With r2SCAN+U, we obtain for LiCr(CO3)2 (R-3) a formation energy from the elements of -1.94 eV atom⁻¹.